Simulation summary

rhombohedral LiTi<sub>3</sub>O<sub>6</sub> [R3], point defect Va<sub>Li</sub><sup>0</sup>, 40 atoms per supercell, pure elements as reference
functional: PBEsol
energy of formation: 2.2 eV

monoclinic In<sub>2</sub>Al<sub>3</sub>P<sub>4</sub>Sb [Cm]
functional: r2SCAN
formation energy: -0.5 eV/atom

rhombohedral Ti<sub>3</sub>TaC<sub>2</sub> [R-3m], point defect B<sub>C</sub> (next to 6 Ti), on 1 of 8 sublattice sites
functional: HSE06
DOS within ~0.4 eV of E<sub>F</sub>: 0.513 states/eV per atom

CoPt2O6, (10-10) film, about 13 Å thick (on the ordered crystal's own axes), with Se for the outermost O
functional: BEEF-vdW
DOS within ~0.2 eV of E<sub>F</sub>: 0.559 states/eV per atom
electron spin polarization in an energy window around E<sub>F</sub>: -27.50 %
maximum local spin moment: 2.618 μ_B

Zn7S2Se5 [Cm], neutral Zn vacancy (site 6 of 7), 42-atom cell, from the pure elements
functional: PET-OMat-S+D3(BJ) (machine-learned potential)
energy of formation: 3.6 eV

TaNbCAs [P63mc], W substituting for Ta, 1 in 8
functional: HSE06
DOS within ~0.4 eV of E<sub>F</sub>: 0.282 states/eV per atom

orthorhombic Cu<sub>2</sub>FeSiS<sub>4</sub> [Pmn2<sub>1</sub>], point defect In<sub>Si</sub>, on 1 of 4 sublattice sites
functional: SOGGA11
remark: doubtful: it includes the strain energy of another functional's geometry
substitution energy E<sub>sub</sub>: 0.5 eV

orthorhombic Ga<sub>3</sub>AlP<sub>2</sub>As<sub>2</sub> [Fmm2], point defect As<sub>P</sub><sup>0</sup>, supercell size: 32 atoms
functional: HSE06
theoretical largest energy gap near the Fermi level: 1.910 eV
theoretical electronic gap between occupied and empty levels: 1.910 eV

NaSnBr3, sheet
functional: HSE06
valence band maximum below the vacuum level: 6.8 eV

AgZn2GaO4 [I-42m], (100) surface, 12.0 Å film
functional: HISS
electron affinity (EA): 5.7 eV

monoclinic MgNi<sub>3</sub> [C2/m], point defect In<sub>Mg</sub> (20-fold site), on 1 of 9 sublattice sites
functional: r2SCAN
substitution energy E<sub>sub</sub>: 0.4 eV

tetragonal GeTe [P4/m]
functional: HSE12s
theoretical electronic gap between occupied and empty levels: 0.000 eV

rhombohedral Cu<sub>2</sub>Ti<sub>3</sub>CrS<sub>8</sub> [R-3m], point defect Te<sub>S</sub> (next to 1 Cu and 3 Ti), on 1 of 16 sublattice sites
functional: r2SCAN
remark: not the ground state
DOS within ~0.4 eV of E<sub>F</sub>: 0.390 states/eV per atom
maximum local spin moment: 2.885 μ_B

orthorhombic Hf<sub>3</sub>TiIn [Cmcm]
functional: GAM
DOS within ~0.2 eV of E<sub>F</sub>: 0.984 states/eV per atom

rhombohedral Mg<sub>5</sub>Zn [R32], point defect Va<sub>Mg</sub><sup>0</sup> (next to 10 Mg and 2 Zn), supercell size: 48 atoms
functional: r2SCAN
average outward displacement of the defect's nearest neighbors: -0.042 Å
largest displacement of a host atom: 0.133 Å

triclinic HfMoZrSnSe<sub>8</sub> [P-1]
functional: r2SCAN+rVV10
DOS within ~0.4 eV of E<sub>F</sub>: 0.415 states/eV per atom
ΔE<sub>mix</sub> vs. C2/m HfMoSn<sub>2</sub>Se<sub>8</sub> and C2/m HfMoZr<sub>2</sub>Se<sub>8</sub>: 20.01 meV per atom